- Cd3Te4Zn (space group P-43m, no. 215): PET-MAD-S 1.6 (machine-learned potential) energy of mixing from ZnTe and CdTe in the F-43m structure 5.319 meV/atom
- In2SeS (space group P-6m2), Sb substituting for Se, 1 in 8: LDA (remark: doubtful: it includes the strain energy of another functional's geometry) substitution energy 2.00 eV
- HfMoN2 (space group P-6m2, no. 187): PET-OMat-S (machine-learned potential) bulk modulus 298 GPa
- Mg4Zn2S3Te3 (space group Cm): PBEsol hole mass (harmonic mean over directions) 0.394 m_e, shear modulus (Hill average) 16.86 GPa, Young's modulus (Hill average) 45.27 GPa, highest zone-centre vibration of the computed cell 346.4 cm⁻¹, energy of mixing from Mg2STe and Zn2STe in the P3m1 structure 7.449 meV/atom, Poisson's ratio (Hill average) 0.343